Computed values

Q: What does LAK on r²SCAN geometries give for a Zn atom (bonded to 4 O; 3.58 Å from the defect) (the higher in coupling of 2 such) at interstitial H (charge -1; as H on metal; nearest metals Ga at 1.7 Å, In at 2.0 Å, In at 2.4 Å, In at 3.2 Å and Ga at 3.4 Å) in amorphous InGaZnO4 of low density (4.75 g/cm³) (remark: such values missed their lab check; a learned potential made the glass; usually not the lowest form at this charge)?
A: The quadrupole coupling C_Q of ⁶⁷Zn is 23.8 MHz.